Calculated properties

Mo5RuPtAl (Pmm2); PET-OMat-S (machine-learned potential); E_form: -0.2 eV atom⁻¹
CaZnOTe (P63mc); TM; E_form: -1.6 eV atom⁻¹
Li2PtSn (F-43m); DFT-HSE06; E_form: -0.7 eV atom⁻¹
In2B4As3Bi3 (P3m1); DFT (LDA); E_form: 0.5 eV atom⁻¹
LiYI4 (C2/m); DFT (LDA) (remark: doubtful: it includes the strain energy of another functional's geometry); E_form: -1.7 eV atom⁻¹
ScSbO3 (R3m); vdW-DF-C09; E_form: -2.5 eV atom⁻¹
Mg2ZrO4 (C2/m); optPBE-vdW; E_form: -3.2 eV atom⁻¹
HfZr2AlC4 (Pmmm); LAK; E_form: -0.5 eV atom⁻¹
SrTiSi2O7 (Cmcm); SevenNet-l3i5+D3(BJ) (machine-learned potential); E_form: -3.0 eV atom⁻¹
CaTi2O4 (Cmcm); MACE-MPA-0 (machine-learned potential); E_form: -3.1 eV atom⁻¹
Ti6Al3CN2 (C2/m); DFT-HSE06; E_form: -1.1 eV atom⁻¹
Ag2BaGeCl6 (R3); r²SCAN+rVV10+SOC; E_form: -1.4 eV atom⁻¹
Ca4Te3O (Pm-3m); DFT-HSE06 (remark: doubtful: it includes the strain energy of another functional's geometry); E_form: -1.7 eV atom⁻¹
MgPb2SSe2 (P3m1); DFT-PBEsol; E_form: -0.8 eV atom⁻¹
ordered Hg0.75Zn0.25Se (R3m); DFT-PBEsol; E_form: -0.3 eV atom⁻¹
Y4N3 (Pm-3m); PET-MAD-S 1.6 (machine-learned potential); E_form: -1.7 eV atom⁻¹
ScYS3 (R3c); r²SCAN+D3(BJ)-ATM (remark: doubtful: it includes the strain energy of another functional's geometry); E_form: -2.4 eV atom⁻¹
Pd4CuGaAs (P4/mmm); optB88-vdW (remark: doubtful: it includes the strain energy of another functional's geometry); E_form: -0.4 eV atom⁻¹
YOs2P2 (I4/mmm); DFT-r2SCAN; E_form: -0.9 eV atom⁻¹
Mg6CdZnTe8 (P4/mmm); MACE-MPA-0 (machine-learned potential); E_form: -0.7 eV atom⁻¹
ordered In0.75Ga0.25 (Pm-3m); DFT-r2SCAN; E_form: 0.1 eV atom⁻¹
Cs2AuH5 (I4mm); DFT-HSE06; E_form: -0.2 eV atom⁻¹
ordered ReS0.5Te1.5 (P-3m1); optPBE-vdW; E_form: 0.1 eV atom⁻¹
Pd2InF8 (C2/m); DFT (LDA); E_form: -1.9 eV atom⁻¹